Computed values

Formula	Symmetry	Theory	Volume [Å³/atom]
Al$_2$Ni$_3$Sc	P6/mmm, #191	DFT (r2SCAN)	14
ScTlFr$_2$Br$_6$	Fm$\bar{3}$m, #225	r2SCAN+rVV10	38
Y6NiPd	Pmc21	DFT (r2SCAN)	27
WTi$_2$O$_6$	C2/m, #12	r2SCAN+U	11
K$_2$Rb$_3$CsF$_6$	C2/m, #12	DFT (r2SCAN)	22
Ta$_5$Ge$_3$B	P6$_3$/mcm, #193	DFT (r2SCAN)	15
BiSbF8	P21/m	r2SCAN+rVV10	14
VFeZnO$_4$	C2/m, #12	r2SCAN+U	11